Simulation summary

Formula	System	Theory	Remark	Result
amorphous SiO2 with 2.1 OSiMe3 and 2.1 OH per nm²	one impact of a neutral 50 eV Ar atom, incident along the normal, on a line that passes 1.65 Å from H 1.5 Å above the top and 0.92 Å from O 1.2 Å below the top, slab at 0 K, depths below the host's highest atom, negative above it	r²SCAN molecular dynamics	one trajectory, not a mean; a learned potential made the glass	projectile–nearest-atom separation at 0.8 fs 3.00 angstrom; projectile–nearest-atom separation at 5 fs 2.49 angstrom; projectile–nearest-atom separation at 9.2 fs 2.07 angstrom; projectile–nearest-atom separation at 13.4 fs 1.82 angstrom; projectile–nearest-atom separation at 17.6 fs 1.85 angstrom; projectile–nearest-atom separation at 21.9 fs 2.14 angstrom
structurally rearranged model of a-Si3N4 with F and NH species	one impact of a neutral 25 eV He atom, normal incidence, aim point 0.1 Å from the highest-lying Si, line–atom distances 0.69 Å (F, 0.6 Å above top) and 0.10 Å (Si, 0.8 Å below top), 0 K slab, depth = distance below the highest host atom, negative when above	r²SCAN molecular dynamics	one trajectory, not a mean; a learned potential made the glass	projectile–nearest-atom separation at 0.4 fs 2.82 angstrom; projectile–nearest-atom separation at 2.2 fs 2.20 angstrom; projectile–nearest-atom separation at 4.1 fs 1.60 angstrom; projectile–nearest-atom separation at 6.1 fs 1.09 angstrom; projectile–nearest-atom separation at 7.1 fs 1.00 angstrom; projectile–nearest-atom separation at 8.7 fs 1.19 angstrom